r²SCAN+SOC gives a ZnCu$_5$Au$_4$(110) slab (space group C2/m) (11.2 Å film) a density of states within about 0.2 eV of the Fermi energy of 0.314 states/eV per atom.